DFT results

Compound, Case, Theory, Remark, Result
amorphous InGaZnO4, "O atom (neighbours Zn at 1.88 Å (which has 4 O), Zn at 2.02 Å (4 O), Zn at 2.02 Å (4 O), In at 2.30 Å (4 O); 2.54 Å from the defect) at an O vacancy holding two H (charge 0; as two H on metals; the missing O was bonded to 2 In, 1 Ga and 1 Zn; nearest metals In at 2.1 Å, Zn at 2.2 Å, Ga at 2.3 Å, In at 2.6 Å and Zn at 3.0 Å)", HSE06 ΔSCF on r²SCAN geometries, not checked against measurements; a learned potential made the glass, O 1s XPS binding energy shift vs. the mean over O atoms in the defect-free film -0.81 eV
α-cristobalite SiO2(101) with a single-silanol density of 4.9 nm⁻², "band of the O-H stretch of OH bonded to two Hf (one mode per cell) at the reacting site after the step Hf-O-H* + HfCl4 → Hf-O-HfCl3* + HCl (earlier: HfCl4 binds at O-H and loses Cl as HCl, then H2O replaces the grafted group's Cl with OH, releasing HCl (three times)), 1.6 nm² cell", rev-vdW-DF2, not checked against measurements; the product may have lower forms, IR band intensity per simulation cell (electric field along the surface normal) 2.8 km/mol